Simulation summary

interstitial-type N defect near the boundary of non-crystalline HfO2 on non-crystalline InGaZn4O7, 0.6 Å into the amorphous HfO2 from interface 2, bonded to 3 O at charge +5, bonded to 1 Hf + 1 In + 1 O + 1 Zn at charge -1
functional: TASK
remark: one site in one model; a metastable level in HSE06; includes a wider rearrangement of the stack; the same calculation in HSE06 missed its lab check
E(+1/0) − E_V, with E_V of amorphous InGaZn4O7: 1.97 eV

pristine β-Ga2O3(010), surface O atom (bonded to 2 Ga, and to Al of the adsorbate; level with the adsorbate-free surface's top heavy atom) beside reacted AlMe2Cl (split into CH3AlCl (on Ga and O) and CH3 (on Ga)), coverage 0.73 per nm²
functional: HSE06 ΔSCF on r²SCAN+rVV10 geometries
remark: its lab check passed, but had no case like this; the surface is metastable, as it has a lower form; other products may be lower
E_B(O 1s) (adsorbate-free surface E_vac = 0, calibrated to one experimental line): 536.76 eV
ΔBE(O 1s) vs. the substrate peak: 0.46 eV

dissociation of adsorbed SiF3N(CH3)2 into adsorbed SiF2N(CH3)2 and adsorbed F on the Si-terminated (021) surface of ZrSi2 (c < a < b setting)
functional: optB88-vdW//rev-vdW-DF2
remark: not checked against measurements
reaction energy for separately adsorbed reactants and products: -0.65 eV

P-4m2 phase of GaAlAs2 in which tellurium substitutes for 6.25% of the arsenic atoms (1.4×10²¹ dopants per cm³), ordered alloy, periodic array of neutral dopants, at the undoped r2SCAN lattice, no spin-orbit coupling
functional: LAK on r²SCAN geometries
remark: the same calculation in HSE06 missed its lab check
calculated Δ(E_C − E_V) of the pristine host with the same density n of jellium-compensated electrons: -0.005 eV